| Compound | System | Method | Remark | Lower estimate of log10 of the relative uptake rate, Mo(110) vs. AlN, at T = 250 °C | Lower estimate of log10 of the relative uptake rate, Mo(110) vs. AlN, at T = 400 °C | Lower estimate of log10 of the relative uptake rate, Mo(110) vs. AlN, at T = 550 °C | log10(uptake rate on Mo(110) / uptake rate on AlN) at 250 °C, upper limit | log10(uptake rate on Mo(110) / uptake rate on AlN) at 400 °C, upper limit | log10(uptake rate on Mo(110) / uptake rate on AlN) at 550 °C, upper limit |
|---|---|---|---|---|---|---|---|---|---|
| bare Mo(110) versus AlN(0001), with NH2 on three in four of the top Al atoms and NH3 on the rest | initial uptake of MoO2Cl2 after the inhibitor 3-hexyne (100 Pa; a layer with a one-molecule gap in each cell wherever it stays), precursor at 10 Pa | transition-state theory on optB88-vdW//r2SCAN+rVV10 (no better than guessing on published processes) | r2SCAN+rVV10 missed its lab check on sticking probabilities; first steps on ideal surfaces, not a film's selectivity; the limits are for a further step that takes 1 s or no time; this approach missed its lab check on selectivity; uptake on AlN is rough; uptake on Mo(110) may be too high | 3.0 | 3.7 | 4.0 | 6.0 | 5.9 | 5.9 |